[GGA-PBE] CuCr4AlTe8 [I-4m2, no. 119], Br substituting for Te (next to 1 Al and 3 Cr), 1 out of 16 (remark: doubtful: the moment doesn't fit the electron count, so bands are partly filled on this k-mesh): net spin magnetic moment per cell = 24.89 μB, largest local magnetic moment (spin contribution) = 3.184 μB
[GGA-PBE] ZrTi3N4 [Cmmm], neutral B interstitial, 32-atom cell: N(E) within ~0.4 eV of EF = 0.377 states/eV per atom
[r²SCAN+rVV10] ordered Ta0.75Nb0.25 [Fm-3m, no. 225]: N(E) within ~0.4 eV of EF = 1.278 states/eV per atom
[r2SCAN meta-GGA] MgZnCd2O4 [Amm2, no. 38]: crystal density = 5.361 g/cm³, ⟨dNN⟩ = 2.018 Å, lattice constant a = 3.398 Å, lattice constant b = 8.724 Å, lattice constant c = 7.911 Å, average distance d_avg from Zn to the 4 nearest atoms = 1.986 Å
[GGA-PBE] TiMoN2 [P-3m1], (10-10) surface, 9.8 Å film: calculated bandgap energy = 0.0 eV
[GGA-PBE] Ba2SrTi3O9 [Pmm2, no. 25], neutral O vacancy defect (site 5 of 6), periodic cell with 30 atoms (remark: doubtful: the moment doesn't fit the electron count, so bands are partly filled on this k-mesh): calculated max. energy gap near EF = 1.857 eV, calculated energy separation between the highest filled and lowest empty states = 0.000 eV
[rev-vdW-DF2] RhCo3Si4 [R3, no. 146], As substituting for Si (next to 6 Co, 1 Rh and 6 Si), 1 out of 16 (remark: doubtful: it includes the strain energy of another functional's geometry): substitution energy E_sub = 1.4 eV
[HSE06@PBE] rock-salt RbCl [Fm-3m], (001) surface, 6.5 Å film: calculated minimum direct band gap = 6.017 eV; vs experimental value: bulk RbCl (NaCl type, Fm-3m): band gap 8.2 eV
[GGA-PBEsol] CdMnSe2 [R3m, no. 160], (11-20) surface plane, slab thickness = 6.4 Å: IP = 4.8 eV
[GGA-PBE] scheelite-type PbMoO4: calculated max. energy gap near EF = 2.634 eV, calculated energy separation between the highest filled and lowest empty states = 2.634 eV
[GGA-PBE] FeCoB2 [Pmn21, no. 31]: N(E) within ~0.2 eV of EF = 0.597 states/eV per atom, spin polarization ratio near the Fermi energy = -66.20 %, largest local magnetic moment (spin contribution) = 1.212 μB
[SevenNet-0 (machine-learned potential)] ZnS [I-4m2, no. 119], neutral S vacancy defect, (001) biaxial strain ε = -1%, 32-atom cell, S-rich limit: E_f = 4.0 eV
[GGA-PBE] Sn4S3O5 [P1, no. 1] (remark: doubtful: the gap is so narrow that the bands may be inverted): harmonic mean of the directional hole effective masses = 2.368 m_0
[rigid-ion Morse (force field)] GeSiO4 [P21/c]: volume = 9 Å^3/atom
[PBE+D4] Ca2CuO2Br2, neutral Br vacancy defect in a sheet, periodic cell with 28 atoms (remark: doubtful): E_vac − EF = 4.5 eV
[GGA-PBEsol] LiGaSiO4 [C2/m], neutral Li vacancy, 28-atom cell, from the pure elements: E_f = 5.2 eV